{"formula": "ZrMoN", "sg": "P31m", "xc": "DFT-HSE06", "electronic density of states near the Fermi level (within about 0.2 eV) [states/eV per atom]": 0.275}
{"formula": "Sc₂LaNi", "sg": "P4mm", "xc": "r2SCAN+rVV10", "electronic density of states near the Fermi level (within about 0.2 eV) [states/eV per atom]": 1.373, "average vF [10⁵ m/s]": 2.273}
{"formula": "RuCuAl₂", "sg": "R3m", "case": "lattice fixed to that of AgCuAl₂", "xc": "DFT-r2SCAN", "electronic density of states near the Fermi level (within about 0.2 eV) [states/eV per atom]": 0.477, "direction-averaged Drude plasma frequency [eV]": 5.123, "unscreened plasma energy in the basal plane [eV]": 4.081, "c-axis Drude plasma frequency [eV]": 6.740, "mean ρ0 × λ over crystal directions [10⁻¹⁶ Ω m²]": 13.05, "ρ0λ within the basal plane [10⁻¹⁶ Ω m²]": 17.08}
{"formula": "Ag₂Ga₂SSe₃", "sg": "R3m", "case": "lattice fixed to that of In₂Ga₂SSe₃", "xc": "rVV10", "electronic density of states near the Fermi level (within about 0.2 eV) [states/eV per atom]": 0.798}
{"formula": "Li₃Ga", "sg": "Fm3̄m", "xc": "DFT-HSE06", "electronic density of states near the Fermi level (within about 0.2 eV) [states/eV per atom]": 0.341, "average vF [10⁵ m/s]": 9.504}
{"formula": "Ti2Sn", "sg": "P63/mmc", "case": "at 8 GPa", "xc": "r2SCAN+SOC", "remark": "doubtful: the average over energy may be far from the value at the Fermi level itself, and can even change the other way", "electronic density of states near the Fermi level (within about 0.2 eV) [states/eV per atom]": 0.418}
{"formula": "EuP₂O₄I", "sg": "P4/mmm", "xc": "DFT-PBEsol", "electronic density of states near the Fermi level (within about 0.2 eV) [states/eV per atom]": 0.773, "degree of spin polarisation around EF [%]": 84.33, "maximum spin magnetic moment on a single atom [μB]": 6.263}
{"formula": "MgRhGa", "sg": "P6̄2m", "xc": "TM", "electronic density of states near the Fermi level (within about 0.2 eV) [states/eV per atom]": 0.382}